the reaction CH3CC* → CH2CC* + H* on Si-terminated TaSi2(10-12); RPBE//rev-vdW-DF2 (remark: not checked against measurements); reaction energy (each species adsorbed separately): 0.77 eV
MoHCp2 adsorbed on Mo(321); optB88-vdW//rev-vdW-DF2 (remark: the same calculation in rev-vdW-DF2 missed its lab check; some starts fell apart, so it may be short-lived); formation energy (against Mo(s), CH4(g) and H2(g)): 7.21 eV
boron nitride [F-43m, No. 216], substitutional oxygen impurity at the nitrogen site (O_N), charge 0, spin 1/2, about Td symmetry, nucleus: B with 4 N at 1.56 to 1.57 Å, 2.56 Å from the atom with the most spin, mean of 12 alike; r²SCAN on HSE06 geometries (remark: this charge is never the stable one; may not be the lowest state of this charge; not fully relaxed; the cell is far too small for this state; in a test radical the isotropic part was over 25% off the all-electron value); isotropic ¹¹B hyperfine coupling a: 1.59 MHz; axial ¹¹B hyperfine coupling b (A∥ = a + 2b): 0.66 MHz
β-Si3N4(0001) surface with OH and NH densities of 6.0 and 6.0 nm⁻², respectively, reaction O-H* + HfCp(OMe)3 → O-Hf(C5H5)(OMe)2* + MeOH (HfCp(OMe)3 = (cyclopentadienyl)trimethoxohafnium), 1.50 nm² supercell, gas pressure 10 Pa; transition-state theory on rev-vdW-DF2//r²SCAN+rVV10 (remark: not checked against measurements; the slab has a lower form); Arrhenius activation energy of desorption of the gaseous product (250 °C): 0.46 eV; log10 of the rate constant of desorption of the gaseous product in s⁻¹ (250 °C): 13.0
silicon [Fd-3m, No. 227], Co interstitial at the (111) coherent twin boundary, defect charge of +1; r2SCAN; magnetic moment of Co (on the lowest site in the fault): 1.62 μB; magnetic moment of Co (far from the fault): 1.61 μB
dissociation of adsorbed Cp into cyclo[CCHCHCHCH]* and H* on the Al/Ir-terminated IrAl(110) surface; rev-vdW-DF2; C-H distance in the transition state (breaking bond): 1.57 Å; magnitude of the transition state's imaginary frequency (rigid slab): 846 cm-1; net Bader charge on the adsorbate in the transition state: -0.56 e; zero-point correction to the forward barrier: -0.15 eV
amorphous InGaZnO4 (cooled at 270 K/ps), O atom (neighbours Ga at 1.83 Å (which has 4 O), Zn at 1.96 Å (4 O), In at 2.13 Å (6 O)), defect-free, quenched sample 1, 1 eV broadening, energy scale calibrated to ZnO's measured peak; r²SCAN with half a core hole (remark: such values missed their lab check; a learned potential made the glass); peak energy of the O K-edge absorption (5th of 5 peaks): 546.0 eV
reaction N2H4* → 2 NH2* on Ru(0001) precovered with 1.3 (EtCp) per nm², A = 1.59 nm²; r²SCAN+rVV10//rev-vdW-DF2 (remark: the same calculation in rev-vdW-DF2 missed its lab check on clean surfaces' barriers; any barrier to entering the layer is left out); energy of the transition state relative to the gas-phase reactant: -1.20 eV
H_i defect in amorphous In-Ga-Zn oxide, cation ratio In:Ga:Zn = 1:3:6, q = +1, hydroxyl with O–Ga = 1.86 Å and O–Zn = 1.97 Å, next O at 1.53 Å from H; r2SCAN (remark: a learned potential made the glass; this method's wavenumbers just missed their lab check); harmonic O-H stretch wavenumber: 2678 cm-1; O-H bond length: 1.018 Å; Bader charge of H: 0.62 e
α-cristobalite SiO2(101) with 4.9 single silanols per nm², etch step (*O)2SiF2 + PF3(g) → (*O)SiF3 + *OPF2 (PF3 breaking the Si-O back bond; once the site has reacted with 1 HF), 1.63 nm² cell; r²SCAN+rVV10; change in the cell's outward dipole (with the products adsorbed, from the surface before the step): 0.01 e Å
wurtzite InN [P63mc], interstitial Cu; r²SCAN with HSE06 band edges + a hydrogenic model with r²SCAN's band mass (remark: an unsure finite-size correction; a lower state may be missing; less sure for a partly filled d or f shell; this method missed its lab check); transition level above valence band (+1/0): 0.67 eV; transition level below conduction band (+1/0): 0.01 eV
planar-constrained layered hexagonal phase of GaN with scandium occupying entire c-axis columns at a cation fraction of 25%, σ = 0, Ga36Sc12N48 supercell; r²SCAN+rVV10 (remark: not checked against measurements); energy relative to the wurtzite phase: 278.2 meV per formula unit
elementary step CH3CC* → CH2CC* + H* at the Ni/Si-terminated (111) surface of NiSi; r²SCAN+rVV10//rev-vdW-DF2 (remark: the same calculation in rev-vdW-DF2 missed its lab check); activation barrier from the adsorbed reactant: 0.65 eV
Sn solute at the Σ5(210)[001] STGB in fcc Ir, solute coverage of one atom per 0.83 nm²; r2SCAN (remark: not checked against measurements; the fracture surfaces are metastable); free-surface segregation energy from a substitutional site in bulk Ir (negative if bound) (solute at its most stable site on either fracture surface): -3.18 eV
amorphous ternary oxide containing indium and gallium in a mole ratio of 3 to 1, 11 O atoms (those within 4 Å of the defect) at interstitial H (charge -1; as H on metal; nearest metals In at 1.8 Å, In at 2.0 Å, Ga at 2.8 Å, In at 3.0 Å and Ga at 3.1 Å); r2SCAN (remark: not checked against measurements; a learned potential made the glass; usually not the lowest form at this charge; without the cell's charged background, about 0.2 eV higher per unit of positive charge); mean initial-state O 1s binding-energy shift (relative to the same atoms without the defect): -0.15 eV
vitreous Al2O3, reaction Al-O + NH3 → Al-NH2 + H-O of one molecule with one Al-O bond, one typical site with d(Al–O) = 1.91 Å, CN(attacked Al) = 5 O, CN(leaving O) = 4 Al, ∠Al–O–Al = 91°, 92° and 156° to this bond; r²SCAN+rVV10 (remark: a learned potential made the glass; other bonds change too; the attacked bond doesn't fully break); zero-point correction to the reaction energy (from the free gas and the empty glass): 0.14 eV